DFT results

r2SCAN+rVV10 shifted to the HSE06 gap run on Cs2Tl2IrO4 (C2/m) finished: theoretical absorption threshold measured from the band-gap energy = 0.04 eV, E_onset (direct absorption, α = 10/μm) = 2.07 eV, direct optical absorption coefficient α at λ = 589 nm = 12 per μm, photovoltaic efficiency limit of a 0.5 μm film from direct optical transitions = 23.6 %
r2SCAN+U shifted to the HSE06 gap run on CoVAsO6 (P-31c) finished: theoretical absorption threshold measured from the band-gap energy = 0.16 eV, E_onset (direct absorption, α = 10/μm) = 2.52 eV, direct optical absorption coefficient α at λ = 589 nm = 0.00 per μm, photovoltaic efficiency limit of a 0.5 μm film from direct optical transitions = 14.8 %
r2SCAN+rVV10 shifted to the HSE06 gap run on SnGaAgSe4 (I-4, #82) finished: theoretical absorption threshold measured from the band-gap energy = 0.03 eV, E_onset (direct absorption, α = 10/μm) = 2.64 eV, direct optical absorption coefficient α at λ = 589 nm = 3.2 per μm, photovoltaic efficiency limit of a 0.5 μm film from direct optical transitions = 24.6 %
r2SCAN shifted to the HSE06 gap + spin-orbit coupling run on Cs4PoSe (P4/mmm, #123) finished: theoretical absorption threshold measured from the band-gap energy = 0.34 eV, E_onset (direct absorption, α = 10/μm) = 2.81 eV, direct optical absorption coefficient α at λ = 589 nm = 0.56 per μm, photovoltaic efficiency limit of a 0.5 μm film from direct optical transitions = 17.1 %
r2SCAN+U shifted to the HSE06 gap run on Ni2MgO4 (I4_1/amd, #141) finished: theoretical absorption threshold measured from the band-gap energy = 0.38 eV, E_onset (direct absorption, α = 10/μm) = 2.31 eV, direct optical absorption coefficient α at λ = 589 nm = 0.00 per μm, photovoltaic efficiency limit of a 0.5 μm film from direct optical transitions = 14.6 %
r2SCAN shifted to the HSE06 gap run on CoSr2LiN2 (P4_2/mnm, #136) finished: theoretical absorption threshold measured from the band-gap energy = 0.27 eV, E_onset (direct absorption, α = 10/μm) = 2.16 eV, direct optical absorption coefficient α at λ = 589 nm = 4.1 per μm, photovoltaic efficiency limit of a 0.5 μm film from direct optical transitions = 24.0 %
r2SCAN shifted to the HSE06 gap run on SnRhTi (Cm, #8) finished: theoretical absorption threshold measured from the band-gap energy = 0.39 eV, E_onset (direct absorption, α = 10/μm) = 1.28 eV, direct optical absorption coefficient α at λ = 589 nm = 57 per μm, photovoltaic efficiency limit of a 0.5 μm film from direct optical transitions = 17.9 %
r2SCAN+rVV10 shifted to the HSE06 gap run on AgLaSrS3 (C2/m, #12) finished: theoretical absorption threshold measured from the band-gap energy = 0.53 eV, E_onset (direct absorption, α = 10/μm) = 3.40 eV, direct optical absorption coefficient α at λ = 589 nm = 0.13 per μm, photovoltaic efficiency limit of a 0.5 μm film from direct optical transitions = 12.5 %
r2SCAN+U shifted to the HSE06 gap run on Ca6Ni5O15 (P21) finished: theoretical absorption threshold measured from the band-gap energy = 0.05 eV, E_onset (direct absorption, α = 10/μm) = 3.18 eV, direct optical absorption coefficient α at λ = 589 nm = 0.00 per μm, photovoltaic efficiency limit of a 0.5 μm film from direct optical transitions = 9.5 %
r2SCAN shifted to the HSE06 gap run on Ca3GeN3 (R-3, #148) finished: theoretical absorption threshold measured from the band-gap energy = 0.42 eV, E_onset (direct absorption, α = 10/μm) = 2.06 eV
r2SCAN shifted to the HSE06 gap run on TaVIr2Ge2 (Pm) finished: theoretical absorption threshold measured from the band-gap energy = 0.67 eV, E_onset (direct absorption, α = 10/μm) = 2.18 eV, direct optical absorption coefficient α at λ = 589 nm = 5.3 per μm, photovoltaic efficiency limit of a 0.5 μm film from direct optical transitions = 16.1 %
r2SCAN+rVV10 shifted to the HSE06 gap run on Na2UGeSe4 (P2/m) finished: theoretical absorption threshold measured from the band-gap energy = 0.32 eV, E_onset (direct absorption, α = 10/μm) = 2.44 eV, direct optical absorption coefficient α at λ = 589 nm = 0.92 per μm, photovoltaic efficiency limit of a 0.5 μm film from direct optical transitions = 17.4 %
r2SCAN+rVV10 shifted to the HSE06 gap run on CePb3Na2Se6 (C2/m, #12) finished: theoretical absorption threshold measured from the band-gap energy = 0.47 eV, E_onset (direct absorption, α = 10/μm) = 2.07 eV, direct optical absorption coefficient α at λ = 589 nm = 13 per μm, photovoltaic efficiency limit of a 0.5 μm film from direct optical transitions = 19.0 %
r2SCAN+rVV10 shifted to the HSE06 gap run on TaKS4 (C2/c, #15) finished: theoretical absorption threshold measured from the band-gap energy = 0.19 eV, E_onset (direct absorption, α = 10/μm) = 2.21 eV, direct optical absorption coefficient α at λ = 589 nm = 6.0 per μm, photovoltaic efficiency limit of a 0.5 μm film from direct optical transitions = 22.5 %
r2SCAN shifted to the HSE06 gap run on Cu2CeLaO2Se2 (P4mm, #99) finished: theoretical absorption threshold measured from the band-gap energy = 0.34 eV, E_onset (direct absorption, α = 10/μm) = 4.31 eV, direct optical absorption coefficient α at λ = 589 nm = 0.00 per μm, photovoltaic efficiency limit of a 0.5 μm film from direct optical transitions = 4.8 %
r2SCAN shifted to the HSE06 gap run on ZnCoGd2As2O2 (P-4m2, #115) finished: theoretical absorption threshold measured from the band-gap energy = 0.72 eV, E_onset (direct absorption, α = 10/μm) = 2.28 eV, direct optical absorption coefficient α at λ = 589 nm = 6.2 per μm, photovoltaic efficiency limit of a 0.5 μm film from direct optical transitions = 13.6 %
r2SCAN shifted to the HSE06 gap run on BaCaSi (Pnma) finished: theoretical absorption threshold measured from the band-gap energy = 0.03 eV, E_onset (direct absorption, α = 10/μm) = 1.35 eV, direct optical absorption coefficient α at λ = 589 nm = 42 per μm, photovoltaic efficiency limit of a 0.5 μm film from direct optical transitions = 21.1 %
r2SCAN+rVV10 shifted to the HSE06 gap run on PaKP2 (R-3m, #166) finished: theoretical absorption threshold measured from the band-gap energy = 0.11 eV, E_onset (direct absorption, α = 10/μm) = 2.28 eV, direct optical absorption coefficient α at λ = 589 nm = 0.00 per μm, photovoltaic efficiency limit of a 0.5 μm film from direct optical transitions = 18.0 %
r2SCAN+rVV10 shifted to the HSE06 gap run on Ba3GeSe4 (Pmn2_1, #31) finished: theoretical absorption threshold measured from the band-gap energy = 0.02 eV, E_onset (direct absorption, α = 10/μm) = 3.27 eV, direct optical absorption coefficient α at λ = 589 nm = 0.00 per μm, photovoltaic efficiency limit of a 0.5 μm film from direct optical transitions = 8.5 %
r2SCAN shifted to the HSE06 gap run on RhPtCa2O6 (C2/m, #12) finished: theoretical absorption threshold measured from the band-gap energy = 0.50 eV, E_onset (direct absorption, α = 10/μm) = 2.15 eV, direct optical absorption coefficient α at λ = 589 nm = 1.2 per μm, photovoltaic efficiency limit of a 0.5 μm film from direct optical transitions = 21.1 %
r2SCAN+rVV10 shifted to the HSE06 gap run on CsPuBr6 (R-3m) finished: theoretical absorption threshold measured from the band-gap energy = 0.13 eV, E_onset (direct absorption, α = 10/μm) = 1.82 eV, direct optical absorption coefficient α at λ = 589 nm = 11 per μm, photovoltaic efficiency limit of a 0.5 μm film from direct optical transitions = 28.1 %
r2SCAN+rVV10 shifted to the HSE06 gap run on PtBr4 (P2/c, #13) finished: theoretical absorption threshold measured from the band-gap energy = 0.19 eV, E_onset (direct absorption, α = 10/μm) = 2.15 eV, direct optical absorption coefficient α at λ = 589 nm = 7.5 per μm, photovoltaic efficiency limit of a 0.5 μm film from direct optical transitions = 20.5 %
r2SCAN shifted to the HSE06 gap run on HfSc2Ag2S6 (P-31m, #162) finished: theoretical absorption threshold measured from the band-gap energy = 0.46 eV, E_onset (direct absorption, α = 10/μm) = 2.42 eV, direct optical absorption coefficient α at λ = 589 nm = 0.00 per μm, photovoltaic efficiency limit of a 0.5 μm film from direct optical transitions = 12.4 %
r2SCAN shifted to the HSE06 gap run on SrCa2H6 (Immm) finished: theoretical absorption threshold measured from the band-gap energy = 2.71 eV, E_onset (direct absorption, α = 10/μm) = 4.31 eV, direct optical absorption coefficient α at λ = 589 nm = 0.00 per μm, photovoltaic efficiency limit of a 0.5 μm film from direct optical transitions = 0.2 %
r2SCAN+rVV10 shifted to the HSE06 gap run on Rb3NaAu2As2 (Pm) finished: theoretical absorption threshold measured from the band-gap energy = 0.36 eV, E_onset (direct absorption, α = 10/μm) = 2.17 eV, direct optical absorption coefficient α at λ = 589 nm = 7.5 per μm, photovoltaic efficiency limit of a 0.5 μm film from direct optical transitions = 23.9 %
r2SCAN+rVV10 shifted to the HSE06 gap run on FeMnSe2 (P-4m2, #115) finished: theoretical absorption threshold measured from the band-gap energy = 0.03 eV, E_onset (direct absorption, α = 10/μm) = 2.42 eV, direct optical absorption coefficient α at λ = 589 nm = 3.2 per μm, photovoltaic efficiency limit of a 0.5 μm film from direct optical transitions = 22.6 %
r2SCAN+rVV10 shifted to the HSE06 gap run on In2TlKI4 (P2/m, #10) finished: theoretical absorption threshold measured from the band-gap energy = 0.17 eV, E_onset (direct absorption, α = 10/μm) = 3.15 eV, direct optical absorption coefficient α at λ = 589 nm = 0.00 per μm, photovoltaic efficiency limit of a 0.5 μm film from direct optical transitions = 13.9 %
r2SCAN+U shifted to the HSE06 gap run on La4NiO8 (Cmmm) finished: theoretical absorption threshold measured from the band-gap energy = 0.17 eV, E_onset (direct absorption, α = 10/μm) = 2.76 eV, direct optical absorption coefficient α at λ = 589 nm = 0.00 per μm, photovoltaic efficiency limit of a 0.5 μm film from direct optical transitions = 14.8 %
r2SCAN+rVV10 shifted to the HSE06 gap run on MgBiSe2I (C2/m, #12) finished: theoretical absorption threshold measured from the band-gap energy = 0.05 eV, E_onset (direct absorption, α = 10/μm) = 2.85 eV, direct optical absorption coefficient α at λ = 589 nm = 0.00 per μm, photovoltaic efficiency limit of a 0.5 μm film from direct optical transitions = 13.9 %
r2SCAN shifted to the HSE06 gap run on MnTl2As2S5 (Cmce, #64) finished: theoretical absorption threshold measured from the band-gap energy = 0.23 eV, E_onset (direct absorption, α = 10/μm) = 2.78 eV, direct optical absorption coefficient α at λ = 589 nm = 0.00 per μm, photovoltaic efficiency limit of a 0.5 μm film from direct optical transitions = 10.0 %
r2SCAN+rVV10 shifted to the HSE06 gap run on Ga2EuBr8 (C2/m, #12) finished: theoretical absorption threshold measured from the band-gap energy = 0.14 eV, E_onset (direct absorption, α = 10/μm) = 5.98 eV, direct optical absorption coefficient α at λ = 589 nm = 0.00 per μm, photovoltaic efficiency limit of a 0.5 μm film from direct optical transitions = 8.1 %
r2SCAN shifted to the HSE06 gap run on ZrCu2SeS2 (C2/m, #12) finished: theoretical absorption threshold measured from the band-gap energy = 0.52 eV, E_onset (direct absorption, α = 10/μm) = 2.21 eV, direct optical absorption coefficient α at λ = 589 nm = 8.3 per μm, photovoltaic efficiency limit of a 0.5 μm film from direct optical transitions = 20.1 %